DFT results

zinc-blende ZnO (at 2 gigapascals) was studied in DFT (PBEsol), where its mean lattice thermal conductivity at 300 K equals 50.56 W/(m K) and its mean lattice thermal conductivity at 300 K with a single isotope of each element equals 57.17 W/(m K). In experiments on ZnO (P63mc) at ambient pressure, the thermal conductivity is 60 W/(m K) (ceramic, 298 K, 0.5% porosity).